First-principles data

| crystal | space group | case | method | remark | result |
|---|---|---|---|---|---|
| TiMgN2 | Pmmn | - | DFT-PBEsol | doubtful | me* 0.33 m₀ |
| RuSi2 | P4/mmm | - | DFT-HSE06 | without LO-TO splitting | top zone-centre optical mode 584 cm^-1 |
| GaMgLi2 | Fm-3m | - | HSE12s | - | computed band gap 0.0 eV |
| SnLa2BaO6 | R3 | on the lattice of SrLa2SnO6 | DFT-HSE06 | - | computed band gap 5.1 eV |